Q: What does PBEsol give for PbZr3Se4 (space group P-6m2, No. 187)?
A: The ρ is 7.32 g/cm3 and the total density of states (TDOS) at EF is 0.79 per eV per atom.

Q: What does r2SCAN give for ZrH3 (space group Pm-3n, No. 223)?
A: The ρ is 5.48 g/cm3, the energy relative to competing phases is 72 meV per atom, the cohesive energy Ec is 3.58 eV/atom and the total density of states (TDOS) at EF is 0.21 per eV per atom.

Q: What does r2SCAN give for La4InAl3 (space group Amm2, No. 38)?
A: The ρ is 5.67 g/cm3, the cohesive energy Ec is 4.10 eV/atom and the total density of states (TDOS) at EF is 0.354 per eV per atom.

Task: estimate the r2SCAN result for MgCo2Ge2 (space group I4/mmm).
Answer: ρ 6.49 g/cm3, energy relative to competing phases 84 meV per atom, cohesive energy Ec 3.87 eV/atom and total density of states (TDOS) at EF 0.38 per eV per atom

Task: estimate the r2SCAN result for Li2CoN (space group P6/mmm, No. 191).
Answer: ρ 3.33 g/cm3, energy relative to competing phases 18 meV per atom, cohesive energy Ec 3.51 eV/atom and total density of states (TDOS) at EF 0.09 per eV per atom

In the lab, VO2 (P42/mnm) shows a density of 4.65 g/cm³ (tetragonal, theoretical density). In the lab, VO2 (P21/c) shows a cohesive energy of 5.96 eV per atom (heats of formation).
Q: What does r²SCAN+rVV10 give for VO2(R)?
A: The ρ is 4.75 g/cm3, the cohesive energy Ec is 6.22 eV/atom and the total density of states (TDOS) at EF is 0.42 per eV per atom.

Task: estimate the r2SCAN result for KHgAsO4 (space group Fdd2, No. 43).
Answer: ρ 5.91 g/cm3, energy relative to competing phases -1 meV per atom and cohesive energy Ec 3.54 eV/atom

Task: estimate the r2SCAN result for RbCu2VS4 (space group Ama2).
Answer: ρ 3.54 g/cm3, energy relative to competing phases -19 meV per atom and cohesive energy Ec 4.11 eV/atom

Task: estimate the r2SCAN result for Tl2MoO4 (space group Fddd, No. 70).
Answer: ρ 6.59 g/cm3, energy relative to competing phases 17 meV per atom and cohesive energy Ec 4.68 eV/atom

Task: estimate the r2SCAN result for RbHgGeF7 (space group Cmcm).
Answer: ρ 4.79 g/cm3, energy relative to competing phases 100 meV per atom and cohesive energy Ec 3.53 eV/atom

Q: What does r²SCAN+D4 give for AgAuH2S2 (space group P2/c, No. 13)?
A: The ρ is 5.60 g/cm3 and the energy relative to competing phases is 44 meV per atom.

Task: estimate the r2SCAN result for RhIrO4 (space group I4_1md, No. 109).
Answer: ρ 9.47 g/cm3, cohesive energy Ec 4.96 eV/atom and total density of states (TDOS) at EF 0.508 per eV per atom

Q: What does r2SCAN give for TiCuSb (space group P6_3/mmc, No. 194)?
A: The ρ is 7.65 g/cm3, the energy relative to competing phases is 176 meV per atom, the cohesive energy Ec is 3.90 eV/atom and the total density of states (TDOS) at EF is 0.56 per eV per atom.

Q: What does r²SCAN+rVV10 give for pyrite-type ZnSe2 (space group Pa-3, No. 205)?
A: The ρ is 6.01 g/cm3, the energy relative to competing phases is 107 meV per atom and the cohesive energy Ec is 2.81 eV/atom.

Q: What does r2SCAN give for MgVN2 (space group R-3m, No. 166)?
A: The ρ is 4.65 g/cm3, the energy relative to competing phases is 34 meV per atom, the cohesive energy Ec is 5.17 eV/atom and the total density of states (TDOS) at EF is 0.18 per eV per atom.

Q: What does r2SCAN give for LiBiTe2 (space group R-3m, No. 166)?
A: The ρ is 6.53 g/cm3, the energy relative to competing phases is 14 meV per atom and the cohesive energy Ec is 2.70 eV/atom.